Nb2CuAl3 (P63/mmc) | OFR2 (remark: doubtful: it includes the strain energy of another functional's geometry) | formation energy per atom -0.4 eV atom⁻¹
CdSiPAs(010) surface (Cc), t_film = 4.1 Å | r2SCAN meta-GGA | surface energy per unit area 0.6 J m-2
WCr8(110) surface (I4/mmm), t_film = 18.2 Å | DFT (PBEsol) | surface energy per unit area 3.7 J m-2
YNbN2 (P6_3/mmc), vanadium-for-Nb substitution, 1 of 8 replaced | r2SCAN meta-GGA (remark: doubtful: the average over energy may be far from the value at the Fermi level itself, and can even change the other way) | electronic density of states near the Fermi level (within about 0.4 eV) 0.038 states/eV per atom